Within r²SCAN, the Hf_{Y} defect in hexagonal B4ScY (space group P6/mmm) (1-in-9 replacement) is found to have a density of states within about 0.4 eV of the Fermi level of 0.279 states/eV per atom. Within r2SCAN+D3(BJ), a nanosheet of InSSbSe2 (remark: doubtful) is found to have an ionization energy of 5.51 eV. Within HSE06, orthorhombic AsPSb4Y6 (space group Cmmm) is found to have a density of states within about 0.4 eV of the Fermi level of 0.084 states/eV per atom, a shear modulus (Hill average) of 44.68 GPa, a Young's modulus (Hill average) of 110.2 GPa, an energy of mixing from Y3PSb2 and Y3AsSb2 in the I4/mmm structure of 0.872 meV/atom, a Poisson's ratio (Hill average) of 0.234 and a longitudinal speed of sound in a polycrystal of 4.775 km/s. ScNi8P2 (space group C2/m) was studied in MACE-MPA-0 (machine-learned potential), where its bulk modulus equals 177 GPa. orthorhombic Br3LiSn (space group Cmc21) was studied in rev-vdW-DF2, where its calculated smallest direct gap equals 2.722 eV. trigonal N4Y3Zr2 (space group P-3m1) was studied in r²SCAN, where its density of states within about 0.4 eV of the Fermi level equals 0.381 states/eV per atom. tetragonal BeCu2GeSe4 (space group I-42m) was studied in HSE06, where its density of states within about 0.4 eV of the Fermi level equals 0.008 states/eV per atom. monoclinic AgHg2InSSe3 (space group Cm) was studied in mBEEF, where its volume equals 28.1 Å³/atom.